Calculated properties

crystal, case, functional, remark, energy relative to the unstrained cell [meV/atom], shear stress [GPa]
Nb (niobium metal), strained +3.6% in shear between [110] and [001], SCAN, "doubtful: the k-mesh, or the interpolation on it, may be too coarse", 0.995, 0.434